When GaAlNP (space group Pmm2, no. 25) is calculated with LDA (remark: doubtful), the average DOS within approximately ±0.2 eV of the Fermi level is 0.038 states/eV per atom.

We ran PET-OMat-S (machine-learned potential) on TiWCoAl intermetallic (space group Pmmm, no. 47) and found that its atomic volume is 14 Å3/atom.

When copper(I) sulfide (Cu2S) (space group Pn-3m, no. 224) (+3% biaxial strain parallel to (001)) is calculated with B3PW91, the calculated direct gap E_g,dir is 2.285 eV. When Cu2S (γ (chalcocite), P21/c) is measured, the smallest direct gap is 1.7 eV (film, 300 K, transmission and reflection).

We ran LDA on the scandium indium nitride ScInN2 (space group P4/mmm, no. 123) and found that its directionally averaged hole effective mass (harmonic mean) is 0.502 m0, its G_Hill is 128.9 GPa, its Hill-averaged Young's modulus is 321.1 GPa, its elastic tensor component C11 is 409.2 GPa and its elastic tensor component C12 is 96.12 GPa.

When NiCu intermetallic (space group Cmmm, no. 65) is calculated with PBEsol, the atomic volume is 11 Å3/atom.

We ran HSE06@PBE on the gallium aluminum phosphide GaAl2P3 (space group Cm, no. 8) and found that its calculated VBM–CBM gap is 2.4 eV.

We ran PBE on Ge2SnSiO8 (space group Pmmm, no. 47) (remark: doubtful: it includes the strain energy of another functional's geometry) and found that its ΔH_f is -1.7 eV/atom.

We ran HSE06@PBE on lithium indium oxide (LiInO2) (space group I4_1/amd, no. 141) (+2.4% biaxial strain parallel to (001)) and found that its calculated direct gap E_g,dir is 3.651 eV.

We ran SevenNet-l3i5 (machine-learned potential) on SnSi7 (space group Pmm2) and found that its atomic volume is 22 Å3/atom.

When HfSnS3Se (space group P3m1, no. 156) is calculated with PBE, the calculated VBM–CBM gap is 0.5 eV.

We ran SevenNet-l3i5+D3(BJ) (machine-learned potential) on In6GaAlN8 (space group Pm) (-0.5% biaxial strain in the (001) plane) and found that its ΔE vs. the undeformed cell is 0.609 meV/atom and its average in-plane stress (tensile positive) is -1.351 GPa.

When LaTaP2Cl2 (space group R-3m, no. 166) is calculated with PET-OMat-S (machine-learned potential) (remark: without LO-TO splitting), the maximum zone-center phonon frequency (no LO-TO splitting) is 374 cm-1.